rhombohedral Ba8Ir4Cu3Au intermetallic (R3m) / PBEsol / formation energy -0.17 eV per atom
MgHf4N5 (I4/m) / PET-OMat-S (machine-learned potential) / formation energy -1.72 eV per atom